First-principles data

Within MACE-MPA-0 (machine-learned potential), AuAg4Sb (P2/m) is found to have a highest zone-center phonon frequency of the computed cell of 130.3 cm⁻¹.

Pd3Zn (I4/mmm) was studied in HSE06, where its min. optical phonon freq. at Γ (imag. as negative) equals 127.9 cm⁻¹.

orthorhombic MoPd<sub>5</sub> (Cmmm) was studied in HSE06, where its computed VBM–CBM gap equals 0.00 eV.

Within PBEsol, monoclinic Fe<sub>2</sub>P<sub>2</sub>O<sub>7</sub> (C2/m) is found to have a largest on-site spin moment of 3.482 μB.

Within LDA, Sn2PtSe6 (P-31m) (+0.75% biaxial strain in the (0001) plane) (remark: without LO-TO splitting) is found to have a highest-frequency Γ mode without LO–TO splitting of 230 cm⁻¹.

MgYPdAu (F-43m) was studied in r2SCAN, where its atomic volume equals 19.7 Å³/atom.

barium strontium hafnium oxide (BaSrHf₂O₆) (R3, #146) (+2.25% shear deformation between [0001] and [112̄0]) was studied in PBEsol (remark: without LO-TO splitting), where its highest-frequency Γ mode without LO–TO splitting equals 663 cm⁻¹.

tetragonal TaAs (I4<sub>1</sub>md) (at p = 4 GPa) was studied in LDA, where its atomic volume equals 16.3 Å³/atom.

Within SG4, rhombohedral PdSnTe<sub>2</sub> (R-3m) is found to have a min. optical phonon freq. at Γ (imag. as negative) of 89.91 cm⁻¹.

3R delafossite YCuO<sub>2</sub> (+1% strain applied along the [11-20] axis) was studied in r²SCAN+D3(BJ), where its min. optical phonon freq. at Γ (imag. as negative) equals 126.1 cm⁻¹, its average electronic part of the relative permittivity equals 4.645 and its static refractive index n(0) averaged over directions equals 2.155.

Within LDA, Cu2Ir (Cmcm) is found to have an atomic volume of 12.2 Å³/atom.

Within SevenNet-0 (machine-learned potential), Na3TaSe3S (Cm) is found to have a K<sub>0</sub> of 18 GPa.